Simulation summary

Calculations on an O atom (bonded to 1 In, 1 Ga and 1 Zn; to 1 In and 3 Zn without the defect; 2.09 Å from the defect) at an O vacancy (charge +2; the missing O was bonded to 1 Ga and 3 Zn; nearest metals Zn at 1.8 Å, Zn at 2.3 Å, Zn at 2.3 Å, Ga at 2.3 Å and Ga at 3.2 Å) in amorphous In-Ga-Zn oxide (In:Ga:Zn = 1:1:4) with r2SCAN meta-GGA (remark: such values missed their lab check; a learned potential made the glass; includes a lasting rearrangement of the glass) yield a ¹⁷O quadrupolar coupling constant C_Q of 3.51 MHz and an EFG asymmetry parameter η of 0.53.
Calculations on an O atom (bonded to 1 In, 1 Ga and 1 Zn; 3.63 Å from the defect) at interstitial H (charge -1; as a hydroxyl; nearest metals Zn at 2.5 Å, Ga at 2.6 Å, Ga at 2.6 Å, Zn at 2.7 Å and In at 3.0 Å) in amorphous InGaZnO4 with LAK on r2SCAN geometries (remark: such values missed their lab check; a learned potential made the glass; it may ionize in a larger cell; metals trap two of the electrons, and in HSE06 such forms are almost never as stable as charge +1; includes a lasting rearrangement of the glass) yield a ¹⁷O quadrupolar coupling constant C_Q of 5.12 MHz.
Calculations on an O atom (bonded to 2 In and 1 Ga at 1.90 to 2.15 Å) in amorphous oxide with a metal composition of In:Ga:Zn = 2:2:1 (non-defective cell, melt-quench realization 2) with LAK on r2SCAN geometries (remark: such values missed their lab check; a learned potential made the glass) yield a ¹⁷O quadrupolar coupling constant C_Q of 4.37 MHz.
Calculations on an O atom (bonded to 3 In; 3.95 Å from the defect) at interstitial H (charge +1; as a hydroxyl; nearest metals In at 2.6 Å, In at 2.7 Å, In at 2.8 Å, In at 2.9 Å and In at 3.1 Å) in amorphous In2O3 with LAK on r2SCAN geometries (remark: such values missed their lab check; a learned potential made the glass) yield a ¹⁷O quadrupolar coupling constant C_Q of 3.64 MHz.
With r2SCAN meta-GGA, we obtain for an O atom (bonded to 3 Ga; 4.00 Å from the defect) at interstitial H (charge +1; as a hydroxyl; nearest metals In at 2.5 Å, In at 2.7 Å, Ga at 3.0 Å, In at 3.2 Å and In at 3.3 Å) in amorphous In-Ga-Zn oxide (In:Ga:Zn = 1:4:1) (remark: such values missed their lab check; a learned potential made the glass) a ¹⁷O quadrupolar coupling constant C_Q of 5.55 MHz and an EFG asymmetry parameter η of 0.50.
Calculations on an O atom (bonded to 4 In; 3.86 Å from the defect) at an O vacancy (charge +2; the missing O was bonded to 2 In and 1 Zn; nearest metals Zn at 2.0 Å, In at 2.4 Å, In at 2.6 Å, In at 3.1 Å and Zn at 3.1 Å) in amorphous oxide with a metal composition of In:Ga:Zn = 4:2:3 with LAK on r2SCAN geometries (remark: such values missed their lab check; a learned potential made the glass) yield a ¹⁷O quadrupolar coupling constant C_Q of -2.49 MHz.
With r2SCAN meta-GGA, we obtain for an O atom (bonded to 3 Ga; 2.76 Å from the defect) at interstitial H (charge -1; as a hydroxyl; nearest metals Ga at 2.4 Å, Ga at 2.6 Å, Ga at 2.7 Å, Ga at 2.8 Å and Ga at 2.9 Å) in amorphous Ga2O3 (remark: such values missed their lab check; a learned potential made the glass; metals trap two of the electrons, and in HSE06 such forms are almost never as stable as charge +1; includes a lasting rearrangement of the glass) a ¹⁷O quadrupolar coupling constant C_Q of 5.12 MHz and an EFG asymmetry parameter η of 0.43.
With LAK on r2SCAN geometries, we obtain for an O atom (bonded to 2 Ga and 1 Zn at 1.83 to 2.11 Å) in amorphous oxide with a metal composition of In:Ga:Zn = 1:1:2 (non-defective cell, melt-quench realization 6) (remark: such values missed their lab check; a learned potential made the glass) a ¹⁷O quadrupolar coupling constant C_Q of -3.91 MHz.
Calculations on an O atom (bonded to 2 Ga and 2 Zn at 1.91 to 2.13 Å) in amorphous oxide with a metal composition of In:Ga:Zn = 2:1:1 (non-defective cell, melt-quench realization 2) with r2SCAN with semicore states (remark: such values missed their lab check; a learned potential made the glass; the sign means little, as η is near 1) yield a ¹⁷O quadrupolar coupling constant C_Q of -2.51 MHz.
With r2SCAN with semicore states, we obtain for an O atom (bonded to 1 In, 1 Ga and 1 Zn at 1.83 to 2.18 Å) in amorphous oxide with a metal composition of In:Ga:Zn = 1:3:6 (non-defective cell, melt-quench realization 3) (remark: such values missed their lab check; a learned potential made the glass) a ¹⁷O quadrupolar coupling constant C_Q of 5.24 MHz.
Calculations on an O atom (bonded to 2 In and 1 Ga; 2.76 Å from the defect) at an O vacancy holding two H (charge 0; as two H on metals; the missing O was bonded to 3 In and 1 Ga; nearest metals In at 2.2 Å, In at 2.2 Å, In at 2.2 Å, Ga at 2.3 Å and In at 3.1 Å) in amorphous oxide with a metal composition of In:Ga:Zn = 4:1:1 with LAK on r2SCAN geometries (remark: such values missed their lab check; a learned potential made the glass) yield a ¹⁷O quadrupolar coupling constant C_Q of 4.26 MHz.
Calculations on an O atom (bonded to 1 In, 1 Ga and 2 Zn; 3.08 Å from the defect) at an O vacancy holding one H (charge -1; as H on metal; the missing O was bonded to 1 Ga and 2 Zn; nearest metals Zn at 2.0 Å, Zn at 2.0 Å, Ga at 2.1 Å, In at 2.6 Å and Ga at 3.3 Å) in amorphous oxide with a metal composition of In:Ga:Zn = 5:1:3 with HSE06 on r2SCAN geometries (remark: such values missed their lab check; a learned potential made the glass; metals trap two of the electrons, and in HSE06 such forms are almost never as stable as charge +1) yield a ¹⁷O quadrupolar coupling constant C_Q of -4.66 MHz.
With LAK on r2SCAN geometries, we obtain for an O atom (bonded to 3 Ga; 3.39 Å from the defect) at interstitial H (charge -1; as H on metal; nearest metals In at 1.9 Å, In at 1.9 Å, Ga at 2.7 Å, Ga at 2.8 Å and Ga at 3.3 Å) in amorphous In-Ga-O with In:Ga = 1:2 (remark: such values missed their lab check; a learned potential made the glass; usually not the lowest form at this charge) a ¹⁷O quadrupolar coupling constant C_Q of 4.73 MHz.
With r2SCAN meta-GGA, we obtain for an O atom (bonded to 4 In; 3.82 Å from the defect) at an O vacancy holding one H (charge +1; as H on metal; the missing O was bonded to 3 In; nearest metals In at 2.1 Å, In at 2.2 Å, In at 2.3 Å, In at 3.5 Å and In at 3.8 Å) in amorphous oxide with a metal composition of In:Ga:Zn = 10:1:1 (remark: such values missed their lab check; a learned potential made the glass) a ¹⁷O quadrupolar coupling constant C_Q of 1.58 MHz and an EFG asymmetry parameter η of 0.64.
With HSE06 on r2SCAN geometries, we obtain for an O atom (bonded to 2 In and 2 Ga; 3.01 Å from the defect) at an O vacancy holding one H (charge -1; as H on metal; the missing O was bonded to 1 In and 2 Ga; nearest metals Ga at 1.9 Å, Ga at 2.0 Å, In at 2.2 Å, In at 3.1 Å and Ga at 3.2 Å) in amorphous In-Ga oxide (In:Ga = 1:1) (remark: such values missed their lab check; a learned potential made the glass; it may ionize in a larger cell; metals trap two of the electrons, and in HSE06 such forms are almost never as stable as charge +1) a ¹⁷O quadrupolar coupling constant C_Q of 3.34 MHz.